Computed values

According to DFT (LDA), Ni2Pt2GeSi3 (Pm, no. 6) (-1% isotropic strain within the (010) plane) has an electronic DOS in a window of about ±0.2 eV centered on the Fermi energy of 0.331 states/eV per atom.